formula; case; method; remark; result
dissociation of adsorbed CH3OH into adsorbed CH3O and H on Ir(111) with 1.9 preadsorbed Cp ligands per nm²; supercell area of 1.61 nm²; r2SCAN+rVV10//rev-vdW-DF2; "not checked against measurements; the layer has a lower arrangement that the search missed"; reaction energy (each species adsorbed separately) -0.21 eV
H-terminated Ge(110) (one H per surface Ge atom); etch step (*Ge)(*GeH)2GeH → the surface without it + GeH2(g) (GeH2 leaving, with its neighbour's H), cell area 1.36 nm²; HSE06-D3(BJ)//r2SCAN+rVV10; "r2SCAN+rVV10 missed its lab check on desorption; for the first to leave a perfect terrace"; reaction energy (to the separated products) 5.03 eV
CHCHCHCCH(a) → CHCHCH(a) + CHC(a) at the Al-terminated NiAl(100) surface; -; rev-vdW-DF2; not checked against measurements; reaction energy (each species adsorbed separately) -0.14 eV
CH3OH(a) → CH2OH(a) + H(a) on Ru(0001) precovered with 0.6 p-cymene/nm²; 1.59 nm² cell, cymene: p-cymene; r2SCAN+rVV10//rev-vdW-DF2; not checked against measurements; reaction energy (each species adsorbed separately) -0.31 eV
amorphous Si3N4 functionalized with NH2 (4.3/nm²) and NH (4.3/nm²); "etch step (*N)2SiF2 + HF(g) + H2O(g) → (*N)SiF3 + *NH + H2O(g) (HF breaking the Si-N back bond, with H2O as the proton's relay; once the site has reacted with 1 HF), site: Si, initial bonds: F 1.59 Å, F 1.60 Å, N 1.71 Å, N 1.73 Å, bond broken: 1.71 Å, cell area: 1.16 nm²"; RPBE//r2SCAN+rVV10; "not checked against measurements; its edge-sharing tetrahedra may be unusually reactive; one patch of a glass that a learned potential made; one site of one small amorphous model; the surface is metastable, as it has a lower form"; "reaction energy (from the separated reactants to the separated products) -0.49 eV; reaction energy (from the separated reactants to the adsorbed products, before desorption) -0.58 eV"
dissociation of adsorbed AlHCl₂ into AlCl₂* and H* on Al-terminated Ni₂Al₃(101̄1); -; r2SCAN+rVV10//rev-vdW-DF2; this method puts whole depositions too far uphill; reaction energy (each species adsorbed separately) 0.29 eV
the reaction CHOH* → COH* + H* on Hf/N-terminated HfN(100); -; RPBE//rev-vdW-DF2; not checked against measurements; reaction energy (each species adsorbed separately) 0.50 eV
reaction Al(CH3CH(CH2)CH3)2* + CuCl* → Al(CH3CH(CH2)CH3)2Cl* + Cu* on Al/Cu-terminated θ-CuAl2(101); -; optB88-vdW//rev-vdW-DF2; this method puts whole depositions too far uphill; reaction energy (each species adsorbed separately) -0.21 eV
the reaction Rh(EtCp)(cod)* + O* → Rh(cyclo[C(CHCH3)CHCHCHCH])(cod)* + OH* on Rh(211); cod: 1,5-cyclooctadiene; optB88-vdW//rev-vdW-DF2; "this method puts whole depositions too far uphill; an adsorbate's ring lies on the surface, and has nearly left its metal; a bond is so stretched that an adsorbate may be little more than its pieces"; reaction energy (each species adsorbed separately) -1.21 eV
surface step Al(C2H5)3Cl* + ZrCl3* → Al(C2H5)2Cl* + Zr(C2H5)Cl3* at the Al-terminated (110) facet of D0_23-type ZrAl3; -; RPBE//rev-vdW-DF2; this method puts whole depositions too far uphill; reaction energy (each species adsorbed separately) -0.53 eV
dissociation step *PtO(CH2CHCH2) → *PtO + *CH2CHCH2 on the (111) facet of Pt; -; optB88-vdW//rev-vdW-DF2; this method puts whole depositions too far uphill; reaction energy (each species adsorbed separately) -0.20 eV
AlH2(CH3)* → AlH(CH3)* + H* step on the (001) face of Al/Cu-terminated η2-CuAl, indexed with b < c < a; -; RPBE//rev-vdW-DF2; this method puts whole depositions too far uphill; reaction energy (each species adsorbed separately) 0.14 eV
glassy GeSe; reaction Ge-Ge + H2 → Ge-H + H-Ge of one molecule with one Ge-Ge bond, cleaving one typical 2.72 Å bond, attacked Ge center with 2 Se and 1 Ge ligands, leaving Ge with 2 Se and 2 Ge, angles to the bond at the leaving atom 114°, 115° and 127°; r2SCAN on r2SCAN+rVV10 geometries; "the same calculation in r2SCAN+rVV10 missed its lab check on reaction energies; a learned potential made the glass"; reaction energy (from the free gas and the empty glass, negative if favourable) 0.61 eV
surface reaction cyclo[C(CH3)(NCH3)N(CH3)SiH](ads) → SiHN(C(CH3)(NCH3))(CH3)(ads) on Ni(111); -; rev-vdW-DF2; not checked against measurements; reaction energy (each species adsorbed separately) -0.77 eV
bond scission in cyclo[CH(SiH)CHCHCHCH]* giving (Cp)* and SiH* on the Si-terminated (210) facet of HfSi (cell edges b < c < a); -; r2SCAN+rVV10//rev-vdW-DF2; not checked against measurements; reaction energy (each species adsorbed separately) -0.35 eV
reaction HCN* → CH* + N* on Al/Sc-terminated Al3Sc(111) precovered with 12.1 N per nm²; supercell area of 1.16 nm²; RPBE//rev-vdW-DF2; "not checked against measurements; the surface itself rearranges; the layer rearranges into a higher form than its reference, and a lower one may exist; the layer rearranges into a lower form than its reference; the layer has a lower arrangement that the search missed; may include a further rebuilding of the surface"; reaction energy (each species adsorbed separately) -1.56 eV
amorphous Zn2SiO4; reaction Si-O + CH3OH → Si-OCH3 + H-O of one molecule with one Si-O bond, mean over 3 typical bonds; r2SCAN on r2SCAN+rVV10 geometries; "the same calculation in r2SCAN+rVV10 missed its lab check on reaction energies; a learned potential made the glass; the search is unsure in glasses with a metal; at some sites the attacked bond doesn't fully break; at some sites it includes a lasting rearrangement of the glass"; reaction energy (from the free gas and the empty glass, negative if favourable) 2.40 eV
hydroxylated rutile SnO2(110) with terminal OH at 4.7 nm⁻² and bridging OH at 4.7 nm⁻²; reaction O-H* + GaCl3 → O-GaCl2* + HCl (first ligand exchange), 1.29 nm² supercell; RPBE//r2SCAN+rVV10; "not checked against measurements; sensitive to the slab's thickness"; "reaction energy (from the separated reactants to the separated products) 0.36 eV; reaction energy (from the separated reactants to the separated products, at the best site found) 0.11 eV; reaction energy (from the separated reactants to the adsorbed products, before desorption) 0.32 eV; desorption energy of the gaseous product 0.04 eV"
(110) RuAl with 4.0 F nm⁻² on its terrace; etch step *RuF4 + *F → RuF5(g) (the Ru is an adatom, and takes F from the terrace), 1.00 nm² supercell; rev-vdW-DF2//r2SCAN+rVV10; "not checked against measurements; its electronic state is in doubt; r2SCAN+rVV10's magnetism here may be an artefact"; reaction energy (to the adsorbed product in its lowest form found) 1.46 eV
dissociation of adsorbed SiI2OCH3 into adsorbed SiIOCH3 and adsorbed I on the Si-terminated (021) surface of ZrSi2 (c < a < b setting); -; rev-vdW-DF2; not checked against measurements; reaction energy (each species adsorbed separately) -0.65 eV
splitting of surface-bound SiHF into surface-bound SiF and one hydrogen adatom on the nickel/silicon-terminated (010) face of NiSi (b the shortest axis, c the longest); -; r2SCAN+rVV10//rev-vdW-DF2; not checked against measurements; reaction energy (each species adsorbed separately) -0.27 eV
reaction Si2Cl6* → 2 SiCl3* on Ni-terminated δ-Ni2Si(100) (axes b < a < c) precovered with 1.9 PF3 per nm²; supercell area of 1.05 nm²; RPBE//rev-vdW-DF2; not checked against measurements; reaction energy (each species adsorbed separately) -1.94 eV
amorphous SiO2 with 4.1 OH per nm²; "etch step (*O)2SiF2 + HF(g) + NH3(g) → (*O)SiF3 + *OH + NH3(g) (HF breaking the Si-O back bond, with NH3 as the proton's relay; once the site has reacted with 1 HF), at a site where one Si atom starts bonded to F at 1.57, F at 1.57, O at 1.61, O at 1.61 Å, 1.45 nm² cell"; HSE06-D3(BJ)//r2SCAN+rVV10; "not checked against measurements; one patch of a glass that a learned potential made; one site of one small amorphous model; the surface is metastable, as it has a lower form"; "reaction energy (from the separated reactants to the separated products) -0.30 eV; reaction energy (from the separated reactants to the separated products, at the best site found) -0.56 eV; reaction energy (from the separated reactants to the adsorbed products, before desorption) -1.03 eV"
the reaction MoH2Cp2* → MoH2(Cp)* + (Cp)* on Mo/Si-terminated tetragonal MoSi2(110); -; optB88-vdW//rev-vdW-DF2; this method puts whole depositions too far uphill; reaction energy (each species adsorbed separately) -0.13 eV
hydroxylated monoclinic HfO2(-111) with 2.3 singly coordinated (terminal) OH, 2.3 bridging OH and 2.3 H2O per nm²; reaction O-H* + InMe3 → O-InMe2* + CH4 (first ligand exchange), 1.31 nm² supercell; HSE06-D3(BJ)//r2SCAN+rVV10; not checked against measurements; "reaction energy (from the separated reactants to the separated products) -2.23 eV; reaction energy (from the separated reactants to the adsorbed products, before desorption) -2.46 eV; desorption energy of the gaseous product 0.23 eV"
glassy InGaZnO4; reaction Ga-O + NH3 → Ga-NH2 + H-O of one molecule with one Ga-O bond, one typical bond, r(Ga–O) = 1.84 Å, CN(attacked Ga) = 4 O, CN(leaving O) = 2 Ga + 1 Zn, θ at O = 118°, 122° relative to the bond; r2SCAN on r2SCAN+rVV10 geometries; "the same calculation in r2SCAN+rVV10 missed its lab check on reaction energies; a learned potential made the glass; other bonds change too; the search is unsure in glasses with a metal; the attacked bond doesn't fully break"; reaction energy (from the free gas and the empty glass, negative if favourable) 2.38 eV
HI* dissociation into H* and I* on CH2CHCH2-covered Mo(110) (CH2CHCH2 coverage 2.7 nm⁻²); supercell area of 1.12 nm²; optB88-vdW//rev-vdW-DF2; not checked against measurements; reaction energy (each species adsorbed separately) -2.47 eV
the reaction TiBr4* + SiI3* → TiBr3* + SiBrI3* on Si-terminated C49-TiSi2(021) (axes a < c < b); -; RPBE//rev-vdW-DF2; "this method puts whole depositions too far uphill; an adsorbed state has a lower form, perhaps behind a barrier; the surface itself rearranges; an adsorbate has partly split"; reaction energy (each species adsorbed separately) 0.23 eV
*MoOCl4 + *SiI3 → *MoOCl3 + *SiClI3 on Si-terminated Mo5Si3(110); -; r2SCAN+rVV10//rev-vdW-DF2; "this method puts whole depositions too far uphill; a bond is so stretched that an adsorbate may be little more than its pieces"; reaction energy (each species adsorbed separately) -0.99 eV